monoclinic HfO2 (P2_1/c, monoclinic), complex of a Nb atom occupying a Hf lattice site and interstitial N (Nb_Hf–N_i), charge +4, C1 symmetry, local vibrational mode: the highest of 2 by r²SCAN -> kinetic energy distribution (KED) fraction for the N atom in the defect 0.72, fraction of the mode's kinetic energy on one O atom 1.40 Å from the defect N atom 0.12, fraction of the mode's kinetic energy on one O atom 1.43 Å from the defect N atom 0.08, fraction of the mode's kinetic energy on one O atom 1.44 Å from the defect N atom 0.07
CoCl_ad on the mixed Co–Si termination of CoSi(100) already covered by Si adatoms at an areal density of 15.4 nm⁻², cell cross-section 1.56 nm^2 by RPBE//rev-vdW-DF2 (remark: the same calculation in rev-vdW-DF2 missed its lab check on clean surfaces; the surface itself rearranges; the layer rearranges into a higher form than its reference, and a lower one may exist; an adsorbed state may be short-lived; the layer is metastable; the clean surface's cell may differ in width) -> weakening of adsorption relative to the clean surface (positive if weaker) -0.30 eV
HfZrO4 (Pc), Ti on Hf's site, polar orthorhombic phase, Hf and Zr in alternate (001) planes, charge +1, spin 1/2, about C1 symmetry, nucleus: O with 2 Hf at 2.02 to 2.20 Å and 1 Zr at 2.15 Å, 5.08 Å from the atom with the most spin by r2SCAN on HSE06 geometries (remark: a lower, rearranged state exists; in a test radical the isotropic part was over 25% off the all-electron value) -> Fermi contact hyperfine coupling a_iso of ¹⁷O -4.09 MHz, ¹⁷O axial hyperfine parameter b with A∥ = a + 2b -3.92 MHz
one Mo atom on free-standing pristine monolayer 1T-SnS2 by r2SCAN+rVV10 (remark: not checked against measurements; a trap on the path costs more to leave; assumes that the spin changes freely) -> penetration barrier through the sheet from the landing site 1.50 eV